{"formula": "cubic Ta3AlC(110)", "sg": "Pm-3m, no. 221", "xc": "r²SCAN", "remark": "perhaps lowered by a distortion", "surface energy σ [J/m^2]": 2.00}
{"formula": "orthorhombic K2AuP", "sg": "Cmcm, no. 63", "xc": "HSE", "calculated Eg^dir [eV]": 1.49}